product complex for the gas-phase ligand-exchange reaction GaF3 + BBr3 → GaBrF2 + BBr2F, in the singlet electronic state by ωB97X-D3(BJ) => B-F distance (bond that the reaction forms) 1.35 Å, B-F Mayer bond order (bond that the reaction forms) 1.08